Calculated properties

crystal, symmetry, case, theory, remark, isotropic ¹⁷⁷Hf hyperfine coupling a [MHz], axial ¹⁷⁷Hf hyperfine coupling b (A∥ = a + 2b) [MHz]
HfO2, Pca21, "Al on Hf's site next to Al on Hf's site, charge -1, spin 1/2, about C1 symmetry, nucleus: Hf with 7 O at 2.05 to 2.33 Å, 3.48 Å from the atom with the most spin", r²SCAN on HSE06 geometries, this charge is never the stable one; the electron may be partly the host's own; the isotropic part lacks core polarization, -6.03, 0.26